Calculated properties

## an O vacancy with added H near the interface of amorphous ZrO2 on amorphous Al2O3, 0.9 Å into the amorphous Al2O3 from interface 1
r2SCAN results
remark: one site in one model; includes a wider rearrangement of the stack; a lower structure may be missing; the passivant doesn't stay bonded at the defect; a nearby site is lower; a lower state of another sort isn't counted; its depth differs with its charge; not checked against measurements
H binding energy with EF at the valence band edge of a-ZrO₂ (free-atom reference, positive = bound): 4.24 eV
energy released on binding a free H atom, with the Fermi level at mid-gap of amorphous ZrO₂: 2.25 eV

## zinc-blende ZnSe [F-43m], vacancy on Se's site, charge +2, no free-carrier scattering, 1e20 defects/cm³
r2SCAN + T-matrix and Boltzmann transport results
remark: this method missed its lab check on dopants that give free carriers; the defect's scattering is probably a little low; a lower structure may have been missed; this charge state may not be the stable one
κL at 200 K: 12.5 W/mK
κL at 400 K: 7.55 W/mK
κL at 600 K: 5.41 W/mK

## amorphous InGaZnO₄ with a low mass density of 5.24 g cm⁻³, O atom (bonded to 2 In and 1 Ga; to 3 In and 1 Ga without the defect; 3.14 Å from the defect) at an O vacancy with one H 3.1 Å away (charge -1; as H on metal; the missing O was bonded to 1 In, 2 Ga and 1 Zn; the metals nearest to the vacant site are Zn at 1.6 Å, In at 2.0 Å, Ga at 2.3 Å, In at 3.2 Å and Ga at 3.4 Å)
HSE06 on r2SCAN geometries results
remark: such values missed their lab check; a learned potential made the glass; it may ionize in a larger cell; metals trap two of the electrons, and in HSE06 such forms are almost never as stable as charge +1
electric quadrupole coupling constant C_Q of the O-17 nucleus: 4.57 MHz

## (101) face of α-cristobalite (SiO₂) bearing 4.9 single silanols (≡Si–OH) per square nanometre, reaction O-Ta(NMe2)4* → O-TaH(NMe2)3* + MeN=CH2 (β-hydride elimination; following O-H* + Ta(NMe2)5 → O-Ta(NMe2)4* + HNMe2; the grafted Ta is bonded to one O of the surface), 1.63 nm² supercell
r2SCAN+rVV10 results
remark: the saddle may be that of another motion
change in outward dipole moment per cell from the initial surface to the transition state: 0.04 e Å

## abstraction reaction Sn(CH₃)₄ + O → Sn(CH₂)(CH₃)₃ + OH in the gas phase
transition-state theory with Eckart tunneling on ωB97M-V//ωB97X-D3(BJ) results
log10 per-collision reaction probability (HPL, 100 °C): -4.1
log10 per-collision reaction probability (HPL, 200 °C): -3.8
log10 per-collision reaction probability (HPL, 300 °C): -3.5
log10 per-collision reaction probability (HPL, 400 °C): -3.3

## gaseous TeHMe, name: hydrido(methyl)tellurium
G0W0@ωB97X-D3(BJ)//ωB97X-D3(BJ) results
electron binding energy of occupied level 1, numbered downward from the highest with degenerate levels taken together: 8.2 eV

## solid Sn(C12H28NP2SeTe)2 (C12H28NP2SeTe has SMILES CC(C)P(=[Se])(N=P([Te-])(C(C)C)C(C)C)C(C)C), molecular crystal, SG P21/c, 4 f.u./primitive cell
rev-vdW-DF2 results
density: 1.845 g/cm3
lattice repeat distance along the unique axis: 9.966 angstrom

## Re-doped InGaZnO₄ (R3m, 11.1% of Zn sites substituted, 1.4×10²¹ cm⁻³), crystal with distinct Ga and Zn layers, neutral supercell doping, frozen undoped r2SCAN lattice, site point group 1, scalar-relativistic (no SOC)
r2SCAN results
remark: the same calculation in HSE06 missed its lab check; another form is close in energy, and other methods may prefer it
Fermi level position above the VBM: 3.199 eV
increase in the optical gap ΔEg,opt: 1.447 eV
optical effective mass of electrons m*_opt: 0.499 m_e
unscreened Drude plasma energy: 1.94 eV

## c-Si, Cr–Au defect pair (Crᵢ–Au(Si)), charge 0, spin 3/2, about C3v symmetry, nucleus: Au with 4 Si at 2.32 to 2.50 Å and 1 Cr at 2.61 Å, part of the defect, 2.61 Å from the atom with the most spin
HSE06 results
remark: may be spin-contaminated; sensitive to the k-mesh
Voronoi atomic spin population ρ: -0.221 electrons
s contribution to the site's PAW-sphere spin magnetisation: 0.006 electrons
p-orbital spin population in the atom's PAW sphere: -0.111 electrons
Nd↑ − Nd↓ in the atom's PAW sphere: -0.036 electrons

## an adatom of Pt on free-standing monolayer 1T-ZrS2
r2SCAN+rVV10 results
remark: not checked against measurements
binding energy of the free neutral atom to the sheet (positive if bound): 4.98 eV

## H⁺ release from [Cu(C₃H₄N₂)₂(H₂O)₄]²⁺ yielding [Cu(C₃H₄N₂)₂(OH)(H₂O)₂]⁺ + H₂O in water, ligand, in any protonation state: imidazole
ωB97M-V/SMD//B3LYP-D4 with no outer waters and a literature proton hydration energy results
remark: this method missed its lab check; the method's mean absolute error on like measurements is 4.1 log units
negative base-10 logarithm of the acid dissociation constant at 25 °C: 5.2
standard reaction Gibbs energy at 25 °C: 29.7 kJ mol⁻¹

## amorphous Al₂O₃ surface at a coverage of 7.2 F atoms per nm², surface O atom (bonded to 3 Al, and to Ga of the adsorbate; 2.0 Å below the adsorbate-free surface's top heavy atom) beside intact adsorbed GaEt3, coverage = 0.90/nm2
PBEsol ΔSCF on r2SCAN+rVV10 geometries results
remark: its lab check passed, but had no case like this; one small patch, and a learned potential made the glass; the surface is metastable, as it has a lower form; a bond of the surface opens
O 1s BE (vs. E_vac of the adsorbate-free surface, one-point calibration to experiment): 538.46 eV
binding energy offset of the oxygen 1s photoemission peak from the substrate's own peak: 0.72 eV